Calculated properties

| formula | space group | method | remark | enthalpy of formation [eV atom⁻¹] |
|---|---|---|---|---|
| MoFePt2 | P4/mmm, #123 | DFT-PBE | doubtful: it includes the strain energy of another functional's geometry | -0.27 |
| LaYAl2O6 | R32 | DFT-PBE | - | -3.30 |
| InGaScN3 | P21 | PET-OMat-S+D3(BJ) (machine-learned potential) | - | -0.79 |
| WMoSe2Te2 | Pm, #6 | PET-OMat-S+D3(BJ) (machine-learned potential) | - | -0.38 |